Crystal, Space group, System, Functional, Remark, Result
Cr6Ga2GeCN2, "Cmcm, no. 63", -, r2SCAN meta-GGA, -, bulk modulus 143 GPa
LaYC2, "Pmn21, no. 31", -, r2SCAN meta-GGA, the magnetic order is undecided, largest atomic magnetic moment 0.02 μB; magnetization 0.02 T; abs(P(EF)) 15 %
YScMnNiIr, "P21/c, no. 14", -, r2SCAN meta-GGA, -, largest atomic magnetic moment 3.75 μB; magnetization 0.00 T; abs(P(EF)) 0.00 %; energy of the lowest non-ferromagnetic order relative to the ferromagnetic state -95 meV per magnetic atom
Mn2Ti3N5, "I4/mmm, no. 139", -, r2SCAN meta-GGA, -, enthalpy of formation -1.40 eV/atom
Bi4OTe3IF3, "P3m1, no. 156", -, HSE06 hybrid DFT, -, calculated smallest direct gap 2.19 eV; calculated fundamental gap including spin–orbit effects 0.91 eV
MgFeAg2, "P4/mmm, no. 123", -, r2SCAN meta-GGA, the magnetic order is undecided, net magnetization 0.67 μ_B/atom
W2CrCu3, P63/mmc, -, r2SCAN meta-GGA, -, net magnetization 0.00 μ_B/atom
YRh3In2, "P-3m1, no. 164", -, r2SCAN meta-GGA, -, bulk modulus 150 GPa
Au4S, "P-1, no. 2", -, r²SCAN+rVV10, -, mean atomic volume 19.3 A^3/atom
NiPd2Zn, "Fm-3m, no. 225", -, r2SCAN meta-GGA, -, mean atomic volume 13.4 A^3/atom
MgMoCo, "P63/mmc, no. 194", -, r2SCAN meta-GGA, -, largest atomic magnetic moment 1.45 μB; magnetization 0.00 T; abs(P(EF)) 0.00 %; energy of the lowest non-ferromagnetic order relative to the ferromagnetic state -180 meV per magnetic atom
Fe8CoRuRh6, "Pm-3m, no. 221", (100)-oriented surface, r2SCAN meta-GGA, -, E_surf 2.52 J m-2
BaSbS3, "P21/c, no. 14", -, vdW-DF-cx, -, calculated bandgap energy 0.00 eV
BaRu2O5, R3m, -, r2SCAN meta-GGA, -, largest atomic magnetic moment 1.26 μB; magnetization 0.41 T; abs(P(EF)) 73 %; energy of the lowest non-ferromagnetic order relative to the ferromagnetic state 5 meV per magnetic atom
AlV3S6, "P-1, no. 2", -, r2SCAN meta-GGA, -, crystallographic density Dx 3.49 g/cm³; energy above the convex hull of competing phases 75 meV/atom; cohesive energy of the solid 4.70 eV/atom; density of states at the Fermi energy 0.18 per eV per atom
Fr2BiH, "I4mm, no. 107", -, r²SCAN+rVV10, -, bulk modulus 9 GPa